rhombohedral NaSbSe2 in R-3m, +1.5% biaxial strain in the (11-20) plane by Hartree-Fock (remark: without LO-TO splitting) => ω_max(Γ) 202 1/cm
MoB2 in I41/amd by LAK => formation energy from the elements -0.26 eV per atom [measured: MoB2 (hexagonal, P6/mmm): formation enthalpy -96.3 kJ/mol, or -0.333 eV/atom (298 K)]
Y2RuSi in Amm2 by DFT (PBEsol) => bulk modulus 91 GPa
monoclinic HfZrS2Te2 in Cm, +2% biaxial strain in the (100) plane by r2SCAN+D3(BJ) => minimum optical phonon frequency ω_min at the Γ point (imaginary modes negative) 60.19 1/cm
AgHfPO5 in C2/c by optB88-vdW (remark: doubtful: it includes the strain energy of another functional's geometry) => formation energy from the elements -2.57 eV per atom
Zr2O in P-3m1 by DFT (r2SCAN) => density 6.827 g/cm³, average nearest-neighbor distance 2.320 Å, a-axis length 3.275 Å, c lattice constant 5.198 Å, average nearest-neighbor distance at the 3-coordinate Zr site 2.320 Å
orthorhombic Mg3MoP4 in Pmn2_1, +1% uniaxial strain along [100], other dimensions held by hybrid DFT (HSE06) => calculated minimum vertical band gap 1.484 eV, energy relative to the unstrained structure 0.606 meV atom⁻¹, uniaxial stress σ (positive in tension) 0.819 GPa
tetragonal LaIrP in I4_1md by DFT (r2SCAN) => electrical resistivity at 300 K 103.6 μΩ·cm
cubic NbCo4Al in F-43m, +1.5% uniaxial strain along [001] by WC => DOS within ~0.2 eV of EF 1.249 states/eV per atom
orthorhombic CdSnS2 in Amm2 by rVV10 (remark: without LO-TO splitting) => ω_max(Γ) 193 1/cm
orthorhombic Hf2RuN3 in Immm by PET-OMAD-S (machine-learned potential) => minimum optical phonon frequency ω_min at the Γ point (imaginary modes negative) -102.3 1/cm
cubic Rb2ZrI6 in Fm-3m by PET-MAD-S 1.6 (machine-learned potential) => bulk modulus 11 GPa
tetragonal Ni2B in I4/mcm, +2.4% uniaxial strain along [001], other dimensions held by DFT (PBEsol) => minimum optical phonon frequency ω_min at the Γ point (imaginary modes negative) 137.8 1/cm
orthorhombic Al5NAs4 in Imm2 by AM05 => DOS within ~0.4 eV of EF 0.031 states/eV per atom
rhombohedral CsLaTe2 in R3m by PET-OMat-S+D3(BJ) (machine-learned potential) => bulk modulus 26 GPa
trigonal NaLi2LaP2 in P-3m1 by DFT (LDA) => CBM effective mass 0.39 m0
LaPd2As2 in Fmmm by PET-OMat-S (machine-learned potential) => V/N 19.9 A^3/atom
SrAg2PbGe in Imm2, on the lattice of SrAg2GaGe by PET-OMat-S (machine-learned potential) (remark: without LO-TO splitting) => ω_max(Γ) 241 1/cm
tetragonal TiIn3 in I4/mmm by BEEF-vdW => minimum optical phonon frequency ω_min at the Γ point (imaginary modes negative) 77.85 1/cm
monoclinic I2Br in C2, +3% uniaxial strain along [010] by r2SCAN+D3(BJ) => first-shell Br bond distance (max.) 2.763 Å
hexagonal Mg5CdO6 in P-6m2 by DFT (r2SCAN) => V/N 11.9 A^3/atom
CuBSSe in Cc by PBEsol+U => CBM effective mass 0.41 m0
triclinic La4Se5S in P-1 by hybrid DFT (HSE06) => calculated minimum vertical band gap 2.540 eV, directional harmonic mean hole mass ⟨1/mh*⟩⁻¹ 0.897 m0
tetragonal Mg2PtAuSb2 in P-4m2 by PET-OMAD-S (machine-learned potential) => bulk modulus 81 GPa